Simulation summary

formula; system; method; remark; added-H formation energy with H2 at 0 K as reference, no corrections [eV]; excess Bader electron count due to the defect, summed over the bottom electrode's own atoms; number of electrons donated by the defect to the top electrode's own atoms (Bader analysis); Bader charge of the added H [e]
shorted metal-ferroelectric-metal structure of Pca2_1 Hf0.5Zr0.5O2(001) with W(110) as top and bottom electrodes; 8 cation planes thick, ordered alloy, epitaxially strained bcc W, ideally abrupt interfaces, single polar domain, polarization with cubic fluorite as zero, directed toward the top, extra H atom between bottom-counted cation planes 6 and 7, one per 79 Å², neutral; r²SCAN+rVV10; not checked against measurements; 0.90; 0.07; 0.13; 0.59